{"compound": "K3SbS3", "space_group": "R3m", "method": "r2SCAN", "density [g/cm³]": 2.594, "mean distance to the nearest neighbour [Å]": 2.739, "lattice constant a [Å]": 10.80, "lattice constant c [Å]": 6.378, "mean distance from the S site to its first shell of neighbours [Å]": 2.422}
{"compound": "HgBe₄STe₄", "space_group": "R3m, no. 160", "method": "PBEsol", "energy of formation [eV per atom]": -0.31}
{"compound": "PbCaS₂ (lead calcium sulfide)", "space_group": "R3̄m, no. 166", "method": "WC", "elastic constant C13 [GPa]": 44.77, "elastic constant C33 [GPa]": 97.82, "elastic constant C44 [GPa]": 49.89, "Poisson's ratio (Hill average)": 0.254, "longitudinal speed of sound in a polycrystal [km/s]": 4.537, "transverse speed of sound in a polycrystal [km/s]": 2.604}
{"compound": "Ti-Ta-Li compound Ti₂TaLi", "space_group": "P4/mmm, no. 123", "method": "PET-OMat-S (machine-learned potential)", "remark": "without LO-TO splitting", "top optical phonon [cm⁻¹]": 357}
{"compound": "SnSi₇ (tin silicide)", "space_group": "Pmm2, no. 25", "system": "with the lattice vectors of GeSi₇", "method": "PBEsol", "remark": "doubtful: the gap is so narrow that the bands may be crossed or inverted", "theoretical smallest direct gap [eV]": 0.146}
{"compound": "Ca-Au-Li compound CaAuLi", "space_group": "Imm2, no. 44", "system": "at a pressure of 3 GPa", "method": "r²SCAN+SOC", "volume [Å³ per atom]": 20.4}
{"compound": "Lu2Co2Al", "space_group": "Immm", "method": "PBEsol", "lowest optical phonon at the zone centre (negative if imaginary) [cm⁻¹]": 103.7}
{"compound": "SiN2", "space_group": "Pa-3", "system": "+1.5% uniaxial strain along [110]", "method": "GFN1-xTB (tight binding)", "theoretical band gap [eV]": 6.89}